Computed values

Compound; Space group; Theory; Magnetic moment [μB per atom]
BaRuF6 (barium ruthenium fluoride); R-3m, rhombohedral; DFT-r2SCAN; 0.00
Ca2AgO3; C2/m; DFT-r2SCAN; 0.00
cebaite-(Ce) (Ba3Ce2(CO3)5F2); -; r²SCAN+U; 0.07
roubaultite (Cu2U3O8(CO3)2(OH)2·4H2O); -; r²SCAN+rVV10; 0.05
Rb2AcOsO6 (rubidium actinium osmium oxide); Fm-3m, cubic; DFT-r2SCAN; 0.10
MoNiAs; Pnma; DFT-r2SCAN; 0.28
Mn2Co4GaGe; R-3m; DFT-r2SCAN; 1.16
V7Ru5; Cmmm; DFT-r2SCAN; 0.17
pyrochlore Gd2Ru2O7; -; DFT-r2SCAN; 0.00
Ni2CrS4 (nickel chromium sulfide); Imma, orthorhombic; DFT-r2SCAN; 0.30
AcGaNpO6; P312; DFT-r2SCAN; 0.11
InCrSbF6; P1, triclinic; r²SCAN+U+rVV10; 0.44
Y-Ru-Zn compound Y10RuZn3; P63/mmc, hexagonal; DFT-r2SCAN; 0.08
LaMn2Al2C (lanthanum manganese aluminum carbide); P4/mmm, tetragonal; DFT-r2SCAN; 0.00
CuSO4; P-1, triclinic; DFT-r2SCAN; 0.00
PbFCl-type EuOCl; P4/nmm; DFT-r2SCAN; 2.00
W-Co compound WCo; P63/mmc, hexagonal; DFT-r2SCAN; 0.00
Zr-Co-Bi compound Zr2CoBi; P21/m, monoclinic; DFT-r2SCAN; 0.00
PaTcO5 (protactinium technetium oxide); C2/c, monoclinic; DFT-r2SCAN; 0.29
Y-Ru-Al compound Y2Ru3Al; P63/mmc, hexagonal; DFT-r2SCAN; 0.36
A15 Cr3Si; -; DFT-r2SCAN; 0.00
Nb2Ni3Ga; P63/mmc; DFT-r2SCAN; 0.43
BaFe2As2; I4/mmm; DFT-r2SCAN; 0.00
FeRuP (iron ruthenium phosphide); Pnma, orthorhombic; DFT-r2SCAN; 0.00